DFT results

1. reaction Mo(OH)₃(g) + e⁻ → Mo(OH)₂⁻(g) + OH(g): B2GP-PLYP-D3(BJ)//ωB97X-D3(BJ) (remark: not checked against measurements; spin-contaminated) thermochemical threshold energy at 0 K 3.75 eV
2. gaseous Pt(O2CH)2, name: bis(formato)platinum: ωB97M-V//ωB97X-D3(BJ) Pt 5d share of the orbital emptied by vertical ionization 79 %, O 2p share of the orbital emptied by vertical ionization 21 %, root-mean-square radius of the orbital emptied by vertical ionization 1.3 Å
3. one additional Mg atom in a low-density amorphous SiO₂ network, in charge state +2, mean value across supercells: DD-PBE0 on r2SCAN geometries (remark: not checked against measurements; the glass is a bond-switching model) barrier to migrate 10 Å from its lowest site 1.26 eV
4. the aqueous equilibrium [Cu(H2O)4]⁺ + C2H3O2⁻ ⇌ [Cu(C2H3O2)(H2O)] + 3 H2O, ligand, in any protonation state: acetate: ωB97M-V/SMD//B3LYP-D4 with 12 explicit outer waters (remark: this method missed its lab check; the method's mean absolute error on like measurements is 1.8 log units) log10 of the binding constant at 25 °C 1.6, standard Gibbs energy of reaction at 25 °C -9.3 kJ/mol